Simulation summary

12R-Ba4CeMn3O12; r²SCAN+U (remark: without scattering by spins); BTE-calculated LTC along the a axis at 300 K using r2SCAN+U 2.92 W/(m K); κ_lat,b (300 K, BTE, r²SCAN+U) 2.92 W/(m K); lattice thermal conductivity along the c axis at 300 K (BTE, r2SCAN+U) 2.80 W/(m K); largest eigenvalue of κ_lat (r2SCAN+U, phonon BTE, T = 300 K) 2.92 W/(m K); average κL at 300 K without isotope scattering (r2SCAN+U, phonon BTE) 2.89 W/(m K)